DFT results

## amorphous InGaZnO4 of low density (5.24 g/cm³), O atom (bonded to 1 In, 1 Ga and 1 Zn at 1.80 to 2.19 Å), defect-free, quenched sample 5
HSE06 on r2SCAN geometries results
remark: such values missed their lab check; a learned potential made the glass
nuclear quadrupole coupling constant C_Q of ¹⁷O: -3.61 MHz

## a-In₂O₃, O atom (bonded to 4 In; 2.72 Å from the defect) at an O vacancy holding two H (charge +2; as one H on metal and a hydroxyl; the missing O was bonded to 4 In; nearest metals In at 2.1 Å, In at 2.5 Å, In at 2.8 Å, In at 2.9 Å and In at 3.5 Å)
HSE06 on r2SCAN geometries results
remark: such values missed their lab check; a learned potential made the glass
nuclear quadrupole coupling constant C_Q of ¹⁷O: 3.04 MHz

## amorphous indium gallium zinc oxide with an atomic ratio of In:Ga:Zn = 3:1:2, O atom (bonded to 2 In, 1 Ga and 1 Zn at 1.90 to 2.15 Å), sample 3, generated by quenching, no defect introduced
r²SCAN results
remark: such values missed their lab check; a learned potential made the glass
nuclear quadrupole coupling constant C_Q of ¹⁷O: 1.36 MHz
quadrupolar asymmetry parameter η_Q: 0.21

## amorphous indium gallium zinc oxide with an atomic ratio of In:Ga:Zn = 3:1:1, O atom (bonded to 1 In and 2 Ga; 1.65 Å from the defect) at an O vacancy holding two H (charge +2; as one H on metal and a hydroxyl; the missing O was bonded to 3 In and 1 Ga; nearest metals Ga at 1.7 Å, In at 2.3 Å, In at 2.6 Å, In at 2.9 Å and In at 3.3 Å)
LAK on r2SCAN geometries results
remark: such values missed their lab check; a learned potential made the glass
nuclear quadrupole coupling constant C_Q of ¹⁷O: 3.48 MHz

## amorphous indium gallium zinc oxide with an atomic ratio of In:Ga:Zn = 5:1:3, O atom (bonded to 3 In; to 3 In and 1 Zn without the defect; 2.19 Å from the defect) at an O vacancy (charge +2; the missing O was bonded to 3 In; nearest metals In at 2.1 Å, In at 2.4 Å, In at 2.5 Å, Ga at 3.1 Å and Zn at 3.5 Å)
LAK on r2SCAN geometries results
remark: such values missed their lab check; a learned potential made the glass
nuclear quadrupole coupling constant C_Q of ¹⁷O: 6.00 MHz

## amorphous indium gallium zinc oxide with an atomic ratio of In:Ga:Zn = 2:1:2, O atom (bonded to 1 In, 1 Ga and 2 Zn; 2.87 Å from the defect) at an O vacancy (charge +2; the missing O was bonded to 2 In, 1 Ga and 1 Zn; nearest metals Zn at 1.9 Å, Ga at 2.0 Å, In at 2.4 Å, In at 2.6 Å and Ga at 3.3 Å)
LAK on r2SCAN geometries results
remark: such values missed their lab check; a learned potential made the glass
nuclear quadrupole coupling constant C_Q of ¹⁷O: -3.11 MHz

## amorphous In-Ga-Zn oxide (In:Ga:Zn = 4:1:1), O atom (neighbours Ga at 1.92 Å (which has 6 O), Zn at 1.95 Å (4 O), In at 2.04 Å (6 O); 3.36 Å from the defect) at an O vacancy holding two H (charge 0; as two H on metals; the missing O was bonded to 3 In and 1 Zn; nearest metals In at 2.1 Å, In at 2.1 Å, In at 2.1 Å, In at 3.3 Å and In at 3.8 Å)
HSE06 on r2SCAN geometries results
remark: such values missed their lab check; a learned potential made the glass; includes a lasting rearrangement of the glass; the sign means little, as η is near 1
nuclear quadrupole coupling constant C_Q of ¹⁷O: 4.59 MHz
quadrupolar asymmetry parameter η_Q: 0.96

## amorphous indium gallium zinc oxide with an atomic ratio of In:Ga:Zn = 1:3:6, O atom (bonded to 1 In, 1 Ga and 1 Zn; 3.16 Å from the defect) at an O vacancy (charge 0; the missing O was bonded to 4 Zn; nearest metals Zn at 1.6 Å, Zn at 1.7 Å, Zn at 1.8 Å, Zn at 1.9 Å and Zn at 2.7 Å)
LAK on r2SCAN geometries results
remark: such values missed their lab check; a learned potential made the glass
nuclear quadrupole coupling constant C_Q of ¹⁷O: 3.67 MHz